r²SCAN run on C-doped Pca2₁ Hf0.5Zr0.5O2 with C substituting on 3.12% of the anion sublattice and compensating O vacancies on 3.12% of O sites, unstressed, one Hf16Zr16C2O60 special quasi-random structure, single-domain, long axis labelled 1, positive 3 along the polarization relative to the fluorite parent phase (remark: not checked against measurements) finished: elastic modulus C11 = 356 GPa, elastic modulus C22 = 405 GPa, elastic modulus C33 = 406 GPa, elastic modulus C23 = 136 GPa, elastic modulus C13 = 110 GPa, elastic modulus C12 = 138 GPa
r²SCAN run on wurtzite-type GaN with lithium substituted on 8.33% and zirconium on 16.7% of the cation sites, single-domain, fully relaxed Ga36Zr8Li4N48 supercell, one special quasi-random structure (remark: not checked against measurements) finished: elastic modulus C11 = 278 GPa, elastic modulus C12 = 122 GPa, elastic modulus C13 = 101 GPa, elastic modulus C33 = 248 GPa, elastic modulus C44 = 76 GPa